An Ag_Rh center (site 5 of 7) in CoRh (space group P3m1) (with 4.76% silver) was studied in vdW-DF-cx, where its density of states within about 0.4 eV of the Fermi energy equals 1.332 states/eV per atom, its spin polarization near the Fermi level equals -13.79 %, its total spin moment m_s of the cell equals 39.69 μ_B and its maximum spin magnetic moment on a single atom equals 1.773 μ_B.
Cd3Pb4Te2SSe4 (space group Cm) was studied in DFT-PBEsol, where its mass density equals 7.763 g/cm3, its average nearest-neighbor distance equals 2.818 Å, its cell length a equals 13.25 Å, its lattice constant b equals 6.055 Å, its lattice parameter c equals 9.572 Å and its β (conventional cell) equals 99.78 degrees.